USc₂O₆ (P3̄1m, no. 162) by r²SCAN => formation energy -3.56 eV/atom
RhSc₃O₆ (C2/m, no. 12) by r²SCAN+rVV10 => volume 11.7 Å³/atom
ThNBr (P4/nmm, no. 129) by r²SCAN+rVV10 => lowest optical vibration at Γ 79 cm⁻¹, highest vibration at Γ, with the longitudinal shift 630 cm⁻¹, least principal static permittivity 11.19
CsGeI₃ (Pmn2₁, no. 31) by r²SCAN with spin-orbit coupling => overall share of the conduction edge's spins on one axis in r2SCAN 87 %, valley splitting of the valence edge in r2SCAN 0.000 meV
Al₂Ag₃La (P6/mmm, no. 191) by anisotropic Eliashberg theory in PBEsol => superconducting temperature by anisotropic Eliashberg theory 1.8 K
PdLaP (P6₃/mmc, no. 194) by isotropic Eliashberg theory in PBEsol => superconducting temperature by isotropic Eliashberg theory 0.0 K
H₃F₆N (P1, no. 1), element: N by BSE on r²SCAN => depth of the N K edge's first peak under the conduction band by the Bethe-Salpeter equation 9.7 eV, linear dichroism of the N K edge 20.256 Mb
BiTeCl (P6₃mc, no. 186) by r²SCAN => electronic permittivity 8.16
CuCs₂PSe₄ (C2, no. 5) by r²SCAN+rVV10 => magnetic moment 0.00 μB/atom
Cd₃SrO₄ (Cmmm, no. 65) by r²SCAN => formation energy -1.67 eV/atom
MgS₂C₂N₂ (P2₁/c, no. 14) by r²SCAN => volume 17.1 Å³/atom
Cu2H (P-3m1) by vdW-DF3-opt2 => formation energy 0.12 eV/atom
GaLiKCsF₆ (F4̄3m, no. 216) by r²SCAN, of the electrons alone, at long wavelengths => refractive index 1.491, birefringence 0.000
Ir₃Sc₃SiP₂ (P6̄2m, no. 189) by r²SCAN => phonon-limited resistivity at 300 K along the best direction 15.40 μΩ cm, ratio of the highest to the lowest resistivity by direction 6.82, phonon-limited resistivity at 77 K by Ziman's formula in r2SCAN 5.50 μΩ cm, rise of the phonon-limited resistivity with temperature at 300 K in r2SCAN 0.37 % per K, Drude lifetime of the electrons at 300 K in r2SCAN 10.9 fs, plasma energy in r2SCAN 3.55 eV
Hg₂OHCl (Cm, no. 8) by r²SCAN => magnetic moment 0.00 μB/atom
Li₂H (P3̄m1, no. 164) by rev-vdW-DF2 => volume 11.6 Å³/atom
anatase-type ZrO₂ by r²SCAN+rVV10 => magnetic moment 0.00 μB/atom
Tl₂CsF₃ (I4/mmm, no. 139) by r²SCAN => volume 23.6 Å³/atom
Pt4B (Pmma) by r²SCAN => magnetic moment 0.00 μB/atom
PbHSeBr (C2/m, no. 12) by HSE06 => calculated band gap 2.34 eV
LiSbN₂ (Pmc2₁, no. 26) by r²SCAN+rVV10 => magnetic moment 0.00 μB/atom
RbB₂F₇ (P1, no. 1) by r²SCAN+rVV10 => volume 14.0 Å³/atom
InZr₂H₂ (I4/mmm, no. 139) by r²SCAN => calculated band gap 0.00 eV
Sr2H2(BH4)I (R3m) by HSE06 => calculated least direct gap 4.74 eV